vdW-DF2 predicts that Mo(C6H6)2 adsorbed on bare RuO2(110) (coverage 0.85 per nm², intact) (remark: partly dissociated, with a bond stretched by over 18%; at best metastable, as a reacted form is lower in r2SCAN+rVV10) has a min. d(Mo–Ru), adsorbate Mo to surface Ru of 2.56 Å.